At the HSE06 ΔSCF on r²SCAN geometries level, amorphous Ga-Zn mixed oxide with a molar Ga-to-Zn ratio of 2:1 (defect-free, quenched sample 3) (remark: such values missed their lab check; a learned potential made the glass) shows an offset of the mean oxygen 1s minus gallium 2p binding-energy difference from the crystalline beta-Ga2O3 value of -0.11 eV and a change in the average core-level separation E_b(O 1s) − E_b(Zn 2p) compared with the ZnO crystal of -0.08 eV.

At the LAK ΔSCF on r²SCAN geometries level, the amorphous phase of In-Ga-Zn-O with 1:1:2 cation stoichiometry (defect-free) (remark: such values missed their lab check; a learned potential made the glass) shows a change in the average O 1s minus Ga 2p core-level binding-energy separation with respect to crystalline β-Ga2O3, mean over 8 quenched samples of -0.25 eV, a minimum over 8 quenched samples of the shift in mean BE(O 1s) − BE(Ga 2p) from crystalline β-Ga2O3 of -0.34 eV, a shift in mean E_B(O 1s) − E_B(Ga 2p) with respect to crystalline β-Ga2O3, largest of 8 quenched samples of -0.08 eV, a 1σ of Δ⟨E_B(O 1s) − E_B(Ga 2p)⟩ over 8 quenched samples of 0.09 eV, a shift of the mean BE(O 1s) − BE(In 3d) versus crystalline In2O3, averaged over 8 quenched samples of 0.13 eV and a change in mean BE difference (O 1s minus In 3d) relative to crystalline In2O3, lower extreme of 8 quenched samples of 0.06 eV.